DFT results

Task: estimate the r2SCAN+rVV10 result for H$_2$S adsorbed on bare C(100)-(2×1), symmetric-dimer reconstruction (non-dissociative adsorption, θ = 0.99 nm⁻²) (remark: a lower magnetic state wasn't used; at best metastable, as a reacted form is lower in r2SCAN+rVV10).
Answer: surface preparation energy (distortion to the adsorption geometry) 0.01 eV, ΔE$_{def}$ of the adsorbate 0.00 eV, interaction energy (E$_{int}$) of the distorted fragments, adsorbate and surface -0.31 eV, nonlocal dispersion contribution to the adsorption energy -0.17 eV, zero-point energy change upon adsorption (ΔZPE) 0.03 eV and maximum harmonic frequency of the adsorbate 2691 cm-1

Q: What does r2SCAN+rVV10 give for the reaction NH3(g) → NH2* + H* (dissociative adsorption) at two top atoms that surface each other across a trough (bare Si and bare Si) on H-terminated Si(110) except at the reaction site (surface cell area 1.25 nm²)?
A: The TS distance between the N and Si atoms that become bonded is 1.85 angstrom, the TS distance between the H and Si atoms that become bonded is 1.87 angstrom, the d(N–H) at the TS (bond cleaved) is 1.34 angstrom and the lower bound on the imaginary vibrational wavenumber of the transition state is 1203 cm-1.

Task: estimate the r2SCAN result for the interstitially N-doped Σ3 (111)[1-10] symmetric tilt GB in bcc Mo (1 N atom per 0.17 nm² of GB, loaded normal to the GB at 0 K, lateral dimensions fixed, 30-site bicrystal, minimum width 4.5 Å, GB spacing 14 Å, strain relative to the clean bicrystal length, tension positive) (remark: a rearranged structure's, as it has already given way in part).
Answer: stress along the loading direction at 15% strain 29.2 GPa, stress along the loading direction at 18% strain 32.5 GPa and stress along the loading direction at 18.75% strain 33.2 GPa

Task: estimate the PBEsol on HSE06 geometries result for an oxygen divacancy (V$_{\mathrm{O}}$–V$_{\mathrm{O}}$) in alpha-Al$_2$O$_3$ (space group #167) (charge +1, spin 1/2, about Ci symmetry, nucleus: Al with 5 O at 1.84 to 1.95 Å, with the most spin, mean of 2 alike) (remark: the isotropic part lacks core polarization).
Answer: a$_{iso}$(²⁷Al) 136 MHz and b(²⁷Al) = (A$_∥$ − A$_{iso}$)/2 10.5 MHz

Task: estimate the transition-state theory on ωB97M-V//r2SCAN+rVV10 with a CCSD(T) cluster correction result for the etch step (*N)2(*NH)Si(NH2) + H2O(g) → (*N)2Si(NH2)(OH)···*NH2 (H2O adding across the Si-N back bond (to *NH)) on β-phase Si$_3$N$_4$(0001) with mixed surface termination, 6.0 NH$_2$ plus 6.0 NH per nm² (surface unit cell of 1.50 nm²) (remark: r2SCAN+rVV10 missed its lab check on barriers).
Answer: base-10 logarithm of the forward rate per unoccupied site in s⁻¹, from the gas at 1 Torr, 25 °C -26.4, base-10 logarithm of the forward rate per unoccupied site in s⁻¹, from the gas at 1 Torr, 250 °C -14.3, base-10 logarithm of the forward rate per unoccupied site in s⁻¹, from the gas at 1 Torr, 600 °C -7.8, log10 of the rate coefficient in s⁻¹ for crossing the activation barrier from the adsorbed state, 25 °C -21.8, log10 of the rate coefficient in s⁻¹ for crossing the activation barrier from the adsorbed state, 250 °C -7.4 and log10 of the rate coefficient in s⁻¹ for crossing the activation barrier from the adsorbed state, 600 °C 0.3

Q: What does scalar-relativistic r2SCAN give for the As + Sn system (two neutral atoms in free space) (most stable electronic state found)?
A: The ε$_{HOMO}$(R = 1.3 Å) is -4.21 eV, the ε$_{HOMO}$(R = 1.4 Å) is -4.64 eV, the ε$_{HOMO}$(R = 1.5 Å) is -5.04 eV, the ε$_{HOMO}$(R = 1.6 Å) is -5.40 eV, the ε$_{HOMO}$(R = 1.8 Å) is -5.99 eV and the ε$_{HOMO}$(R = 2 Å) is -6.10 eV.

Task: estimate the rev-vdW-DF2 result for 4 ML MoS$_2$ with layer sequence (AbA)(BcB)(CaC)(AbA) (anion positions in capital letters, lowest atomic plane first) (remark: not checked against measurements).
Answer: van der Waals gap between the facing atomic planes of layers 1 and 2 from the bottom 3.018 angstrom, van der Waals gap between the facing atomic planes of layers 2 and 3 from the bottom 3.017 angstrom and van der Waals gap between the facing atomic planes of layers 3 and 4 from the bottom 3.019 angstrom

Q: What does LDA give for La-doped zinc-blende Al$_{0.67}$Sc$_{0.33}$N (16.7% of cations replaced) (unstressed, disorder represented by a single Al$_{24}$Sc$_{16}$La$_8$N$_{48}$ quasirandom cell) (remark: not checked against measurements)?
A: The energy difference from the wurtzite phase, E − E$_{wurtzite}$ is 118.3 meV per formula unit.

Q: What does ωB97M-V//ωB97X-D3(BJ) give for gas-phase GeCl$_3$Br fragmenting into GeCl$_2$Br and atomic chlorine (remark: not checked against measurements)?
A: The dissociation energy at 0 K is 3.72 eV.

Task: estimate the CCSD(T)//ωB97X-D3(BJ) result for the gas-phase DEA reaction TaH$_2$Cl$_3$ + e⁻ → TaH$_2$Cl$_2$⁻ + Cl (remark: not checked against measurements).
Answer: thermochemical threshold E$_{th}$(0 K) 2.78 eV

Task: estimate the TASK result for a C dangling bond back-bonded to three Si atoms near the SiO$_2$/4H-SiC(1-100) interface (0.4 Å from interface 1, 4H-SiC side) (remark: one site in one model; the same calculation in HSE06 failed its lab check).
Answer: disproportionation energy U_eff for 2 D^q → D^(q+1) + D^(q−1), q = 0 1.91 eV

Task: estimate the r2SCAN+rVV10 result for the ligand transfer F* + GaCl3 → Cl* + GaFCl2, which hands Cl to a top Hf atom (originally bonded to 5 F and 3 O) on F-covered monoclinic HfO$_2$(-111), 18.3 F atoms/nm² (surface unit cell of 1.31 nm²) (remark: not checked against measurements; other bonds change too; the starting site has a lower form; the surface is metastable, as it has a lower form).
Answer: reaction energy from the separated reactants to the separated products 0.78 eV, reaction energy before product desorption, relative to the separated reactants -0.57 eV and E$_{des}$ of the gaseous product 1.35 eV

Task: estimate the r2SCAN+rVV10 result for Hf$_{0.5}$Zr$_{0.5}$O$_2$ (polar orthorhombic, No. 29) doped with Y on 6.25% of cation sites and F on 3.12% of anion sites (0 GPa, one Hf$_{15}$Zr$_{15}$Y$_2$O$_{62}$F$_2$ quasirandom supercell, spatially uniform +P to −P switching, tetragonal pathway).
Answer: mean anion displacement relative to the cations 0.562 angstrom and average dynamical charge per anion along the switching path -1.89 e

Q: What does r2SCAN-D4//ωB97X-D3(BJ) give for the gas-phase adduct of Ru(CH$_2$CHCH$_2$)$_2$ with SiH$_2$Cl$_2$ preceding oxidative addition to form RuH(CH$_2$CHCH$_2$)$_2$(SiHCl$_2$) (multiplicity = 1) (remark: not checked against measurements)?
A: The ΔH(298 K) relative to separated reactants is -112.9 kJ/mol.

Task: estimate the rev-vdW-DF2//r2SCAN+rVV10 result for the reaction HfCp(NMe2)3 → C11H22HfN3* + H* (by C-H scission; HfCp(NMe2)3 = (cyclopentadienyl)tris(dimethylamido)hafnium) at a full inhibitor layer of pyridine (bound by pyridine → C5H4N* + ½ H2; 4.7 per nm²) on bare W(110) (1.48 nm² cell) (remark: not checked against measurements; a product has no bond to the surface, and might desorb).
Answer: reaction energy from the separated reactants to the adsorbed products 0.94 eV

Task: estimate the RPBE//rev-vdW-DF2 result for the reaction CHNH2* → CHNH* + H* on Ru(10-15).
Answer: activation energy (E$_a$) relative to the adsorbed reactant state 1.01 eV